According to PET-OMAD-S (machine-learned potential), the (100) surface of Zn4Se2TeS (I-42m) (8.5 Å film) has a γ_surf of 0.84 J m⁻². At the PET-MAD-S 1.6 (machine-learned potential) level, the (010) PtPdGeSi surface (P2_1/m, #11) (3.6 Å film) shows a γ_surf of 1.01 J m⁻².